{"formula": "reaction Si3H8* → SiH3SiHSiH3* + H* on Si-terminated CoSi2(111) precovered with 6.3 CH2CHCH2 per nm²", "case": "lateral cell area: 1.12 nm²", "xc": "rev-vdW-DF2", "remark": "not checked against measurements; the surface itself rearranges; an adsorbed state may be short-lived; the search may have missed a lower arrangement of the layer", "ΔE of reaction with adsorbates at infinite separation [eV]": 1.19}
{"formula": "inward hopping of O at the Ru (0001) facet", "case": "O coverage 5.2 nm⁻² (3 per cell), least strongly bound atom, lowest-energy adsorption site → lowest-energy subsurface site (depth ≤ 2.15 Å), others stay on the surface", "xc": "BEEF-vdW + harmonic transition-state theory on rescaled rev-vdW-DF2 geometries and vibrations", "remark": "not checked against measurements", "log10 k (k in s⁻¹) at 200 °C": -27.1, "log10 k (k in s⁻¹) at 300 °C": -20.1, "log10 k (k in s⁻¹) at 400 °C": -15.2}
{"formula": "wurtzite ZnO(0001) film sandwiched between two Pt(111) electrodes under short-circuit boundary conditions", "case": "8 cation layers, fcc platinum pseudomorphic to the film, single ferroelectric domain, abrupt junctions", "xc": "spin-polarized r2SCAN+rVV10 on geometries relaxed without spin", "remark": "the same calculation in r2SCAN+rVV10 missed its lab check; carriers spilled into the film in r2SCAN+rVV10, so barriers and fields reflect a pinned band edge, not the interface; includes any change in the interface's bonding", "change in electron Schottky barrier height on polarization reversal (P away from minus toward the electrode) [eV]": -0.64}
{"formula": "(2×1)-reconstructed Si(100) surface with one Si–OH and one Si–H per dimer, all Si–OH on the same side of the row", "case": "F atom (bonded to Si of the surface; accepting an H bond from O; one of 2 alike) of reacted XeF2 (split into Xe (with no bond to the surface) and 2 × F (on Si)), 0.85 nm⁻² coverage", "xc": "r2SCAN on r2SCAN+rVV10 geometries", "remark": "other products may be lower", "net Bader charge of the fluorine atom in the ground state [e]": -0.87, "Bader charge on core-ionised F, counting the hole's positive charge [e]": -0.07, "Bader electrons gained by the adsorbate upon core-hole creation (overestimates the charge transfer)": 0.19, "difference between the highest and lowest initial-state F 1s shifts of like atoms [eV]": 0.14}